Computed values

crystal	case	functional	remark	result
regular Si-N bond near the interface of nitrided SiO2 on 4H-SiC(11-20)	0.8 Å into the 4H-SiC from interface 1, total charge 0, reaction: Si-N + H2 → Si-H + H-N	r²SCAN+rVV10	one path at one site in one model; not checked against measurements	EIS − E(site⁰) − E(H2, gas) 0.10 eV; energy of the transition state with respect to the neutral site plus free H2 2.17 eV; ΔEFS vs. neutral site + H2(g) 1.26 eV
missing O atom with S added, near the boundary of amorphous Al2O3 on amorphous InGaZnO4	1.5 Å deep in a-InGaZnO4, measured from interface 1	HSE	one site in one model; the glass itself may hold the carrier; this method missed its lab check	(+2/0) charge transition level above the VBM of amorphous InGaZnO4 1.89 eV
m-HfO2	Ca_Hf, net spin moment: 1 μB for charge -1, 0 μB for charge -2	HISS	one charge is never the lowest (negative U); this method missed its lab check	(-1/-2) CTL above the VBM 1.48 eV; (-1/-2) CTL below the CBM 5.10 eV
pyrite CuTe2	r²SCAN geometry	GGA-PBEsol	-	product of bulk resistivity and electron mean free path, ρ₀λ, for constant mean free path 20.1 ×10⁻¹⁶ Ω m²